Computed values

Ba3Au2Hg2As4 in P-3m1, trigonal by HSE06 -> arithmetic mean of the Voigt and Reuss shear moduli 27.55 GPa, Hill-averaged Young's modulus 70.27 GPa, C11 114.1 GPa, C12 37.09 GPa, C13 25.89 GPa, C33 75.88 GPa
Li3N in Pm-3m, -2% uniaxial strain along [001] by WC -> computed energy gap 0.78 eV; vs experimental value: unstrained Li3N (P6/mmm): band gap 2.2 eV (300 K)
Zr2Se in P4/nmm by optB88-vdW -> computed energy gap 0.00 eV
ReWSe3Te in P3m1, trigonal by LDA -> computed energy gap 0.00 eV
CaLiScIn in F-43m, cubic by PBEsol -> lowest optical-branch frequency at the BZ center (negative for an imaginary mode) 130.2 cm-1
PdAg in Fd-3m, cubic by PBEsol -> e-ph coupling constant 0.109, mean free path le of conduction electrons at 300 K 28.78 nm
chalcopyrite MgGeSb2, external pressure of 1.5 GPa by MACE-MPA-0 (machine-learned potential) -> cell volume per atom 31.0 Å3/atom
lead diselenide in P4_2/mnm, tetragonal by vdW-DF3-opt2 (remark: without LO-TO splitting) -> highest phonon wavenumber at q = 0 (without LO–TO splitting) 148 cm-1